## CdGeN$_{2}$ in I$\bar{4}$2d, Ge interstitial (Ge$_{i}$)
r2SCAN with HSE06 band edges results
remark: further charges may be stable
ε(4+/3+) − E$_{v}$: 0.88 eV
E$_{c}$ − ε(4+/3+): 1.14 eV
ε(3+/2+) − E$_{v}$: 1.01 eV
E$_{c}$ − ε(3+/2+): 1.01 eV
ε(2+/+) − E$_{v}$: 1.96 eV
E$_{c}$ − ε(2+/+): 0.06 eV

## InAl3N4 in Cm, Si on Al's site, site 2a at 0.5 0 0.5
r2SCAN with HSE06 band edges results
ε(+/0) − E$_{v}$: 3.46 eV
E$_{c}$ − ε(+/0): 0.04 eV